| Compound | Symmetry | Functional | Remark | Formation energy [eV/atom] |
|---|---|---|---|---|
| rhombohedral Ta4WC5 | R3m | PET-OMAD-S (machine-learned potential) | doubtful: it relaxed to a cell whose proportions differ from the given one's by over 8% | 0.03 |